Calculated properties

formula & symmetry & method & result \\
\hline
trigonal Mg$_2$Zr$_2$Se$_2$S$_3$ & P-3m1 & r2SCAN & solar absorptance of a flat surface 68 %; −Re(ε)/Im(ε) at a wavelength of 633 nm 0.00; R at 633 nm 19 % \\
BaIn6Sb2 & P4/mmm & r2SCAN & solar absorptance of a flat surface 27 %; −Re(ε)/Im(ε) at a wavelength of 633 nm 0.98; R at 633 nm 76 %; luminous transmittance in daylight (10 nm film) 17 %; difference in reflectivity between polarization directions at a wavelength of 633 nm 11 points \\
tetragonal SrCaInN & P4/nmm & r²SCAN+rVV10 & solar absorptance of a flat surface 47 %; −Re(ε)/Im(ε) at a wavelength of 1064 nm 0.00; R at 1064 nm 53 %; luminous transmittance in daylight (10 nm film) 24 %; difference in reflectivity between polarization directions at a wavelength of 1064 nm 18 points; E$_p$,mid/E$_p$,max of the three principal plasma energies 1 \\
Y2TlC & P63/mmc & r²SCAN+rVV10 & solar absorptance of a flat surface 50 %; −Re(ε)/Im(ε) at a wavelength of 633 nm 0.00; R at 633 nm 50 %; luminous transmittance in daylight (10 nm film) 39 %; difference in reflectivity between polarization directions at a wavelength of 633 nm 14 points \\
Pt2GaAl3 & P-4m2 & r²SCAN+rVV10 & solar absorptance of a flat surface 19 %; mean absorption cross section per unit volume of a small sphere in water at wavelengths from 400 to 700 nm 42.2 μm² per μm³ \\
Li2Ti2CO2 & R-3m & r²SCAN+rVV10 & solar absorptance of a flat surface 49 %; −Re(ε)/Im(ε) at a wavelength of 633 nm 0.00; R at 633 nm 41 % \\
Cu3FeS8 & R-3 & r2SCAN & solar absorptance of a flat surface 63 %; −Re(ε)/Im(ε) at a wavelength of 633 nm 0.00; R at 633 nm 30 %; luminous transmittance in daylight (10 nm film) 55 %; difference in reflectivity between polarization directions at a wavelength of 633 nm 9 points; E$_p$,mid/E$_p$,max of the three principal plasma energies 1 \\
orthorhombic Sr$_2$Mg$_2$Hg & Immm & r2SCAN & solar absorptance of a flat surface 32 %; −Re(ε)/Im(ε) at a wavelength of 350 nm 0.89; R at 350 nm 55 %; luminous transmittance in daylight (10 nm film) 41 %; difference in reflectivity between polarization directions at a wavelength of 350 nm 23 points; E$_p$,mid/E$_p$,max of the three principal plasma energies 0.83 \\